First-principles data

* perovskite CaTiO3:Hf (4 Hf_Ti per 8 f.u.), disorder modeled by one quasirandom supercell at zero stress: HSE06 on r²SCAN+rVV10 geometries (remark: not checked against measurements) E − 0.5 E(perovskite CaTiO3) − 0.5 E(perovskite CaHfO3) 76.4 meV per formula unit